With PBE+D3(BJ), we obtain for the point defect Al_Ge in GeSi₂O₆ (C2, no. 5) (1 in 4) (remark: doubtful) a net spin moment of the cell of 0.000 μB and a largest spin moment on one atom of 0.000 μB.

With LDA, we obtain for the point defect Sb_S in Ga₄TeSSe₂ (P3m1, no. 156) (1 in 4) (remark: doubtful) a net spin moment of the cell of 0.002 μB and a largest spin moment on one atom of 0.000 μB.

With PBE+D3(BJ), we obtain for the neutral point defect Vac_Mo (next to 2 S and 4 Se) in WMo₂S₃Se₃ (Cm, no. 8) (27-atom cell) (remark: doubtful) a net spin moment of the cell of 0.280 μB and a largest spin moment on one atom of 0.043 μB.

With B3LYP, we obtain for the point defect Sb_Zn in ZnCo₂S₄ (I4₁/amd, no. 141) (1 in 4) (remark: doubtful) a net spin moment of the cell of 1 μB.

Calculations on the point defect Fe_Mn in rutile-type MnF₂ (1 in 8) with r2SCAN+rVV10 yield a net spin moment of the cell of 1 μB and a largest spin moment on one atom of 4.212 μB.

With PBEsol+D3, we obtain for the neutral point defect Vac_Ga in ordered In₀.₇₅Ga₀.₂₅P (P4̄m2, no. 115) (under +1.6% of biaxial strain in the (001) plane (on the ordered crystal's own axes), 32-atom cell) (remark: doubtful) a net spin moment of the cell of 0.004 μB and a largest spin moment on one atom of 0.001 μB.

Calculations on F substituting for O in nitratine (NaNO3) (R-3c) (8.33% F) with PBEsol yield a net spin moment of the cell of 1 μB and a largest spin moment on one atom of 0.192 μB.

Calculations on the neutral point defect Vac_Ga (next to 4 As) in InGaAsSb (P3m1, no. 156) (32-atom cell) with PBE (remark: doubtful) yield a net spin moment of the cell of 0.313 μB and a largest spin moment on one atom of 0.030 μB.

Calculations on the point defect P_O in alpha-Al₂O₃ (1 in 24) with PBEsol yield a net spin moment of the cell of 1 μB and a largest spin moment on one atom of 0.594 μB.

With PBEsol+U, we obtain for the point defect Ni_Au in LiAuF₆ (R3̄, no. 148) (1 in 4) a net spin moment of the cell of 1 μB and a largest spin moment on one atom of 0.113 μB.

With SCAN, we obtain for S substituting for Cl (next to 1 Li) in Cs2LiInCl4 (P4mm) (1 in 16) a net spin moment of the cell of 1 μB and a largest spin moment on one atom of 0.511 μB.

With PBE, we obtain for the neutral point defect Vac_O (next to 1 Ti) in Ba₂TiSnO₆ (Amm2, no. 38) (30-atom cell) (remark: doubtful) a net spin moment of the cell of 0.000 μB.

With r2SCAN, we obtain for Na substituting for Mg (site 1 of 2) in Mg2SiO4 (P-3m1) (12.5% Na) a net spin moment of the cell of 1 μB and a largest spin moment on one atom of 0.133 μB.

With PBEsol, we obtain for the point defect Cl_O in KBe₂BO₃F₂ (R32, no. 155) (1 in 12) a net spin moment of the cell of 1 μB and a largest spin moment on one atom of 0.276 μB.

With HSE06, we obtain for the point defect Pb_Hf (next to 3 C and 3 N) in CrHf₂CN₂ (P3m1, no. 156) (12.5% Pb) a net spin moment of the cell of 10 μB and a largest spin moment on one atom of 2.443 μB.

With PBE+D4, we obtain for the neutral point defect Vac_In (next to 4 As) in InGaPAs (P3m1, no. 156) (36-atom cell) (remark: doubtful) a net spin moment of the cell of 0.000 μB and a largest spin moment on one atom of 0.000 μB.